Computed values

We ran PBEsol on HSE06 geometries on Mn on the Ti site (Mn(Ti)) in anatase TiO2 (charge 0, spin 3/2, about D2d symmetry, nucleus: Ti with 6 O at 1.91 to 1.99 Å, 3.02 Å from the atom with the most spin, mean of 4 alike) (remark: not checked against measurements) and found that its quadrupole coupling constant eQV_zz/h for titanium-47 is 7.84 MHz.